Compound & Symmetry & Case & Theory & Remark & Result \\
\hline
tetragonal Pt2CaO4 & P4_2/mmc & - & r²SCAN & - & mean atomic volume 13 A^3/atom \\
orthorhombic Zn3HgTe4 & Pmn2_1 & point defect Te_Hg & r²SCAN+rVV10 with HSE06 band edges & further charges may be stable & number of unpaired electrons per defect of charge +2 0.00; number of unpaired electrons per defect of charge +1 1; number of unpaired electrons per defect of charge 0 0.00; number of unpaired electrons per defect of charge -2 0.00 \\
Ir0.75Rh0.25O2 & P42/mnm & random alloy & r²SCAN & - & E_mix -13.4 meV/atom; symmetric Margules parameter W -0.214 eV per shared site; net spin moment m_s 0.00 μB/atom; mass per unit volume 10.59 g/cm^3; unit-cell volume increase over the Vegard value 0.0 % \\
Nb4AlC3 & P63/mmc & neutral Al vacancy, Al-rich & r²SCAN & - & E_f 2.2 eV \\
YAuAl & Pnma & (101) surface, ending in Y2Au over Al & r²SCAN & - & azimuthally averaged tensile surface stress 0.3 N/m \\
hexagonal TlGd2 (10-10) surface & P6_3/mmc & outermost layer 2 Gd, subsurface GdTl and, on the other side, outermost layer GdTl, subsurface GdTl & r²SCAN & - & γ_avg 1.10 J/m²; directionally averaged mean tensile surface stress f 0.8 N/m \\
tetragonal CoFeCa2B2 & P-4m2 & - & r²SCAN+rVV10 & - & ΔE_f -0.2 eV atom⁻¹ \\
orthorhombic ZrCuKSe3 (010) surface & Cmcm & outermost layer half a plane of K, subsurface 2 Se, from the bulk band edges & HSE06 & - & valence band maximum below the vacuum level 2.4 eV \\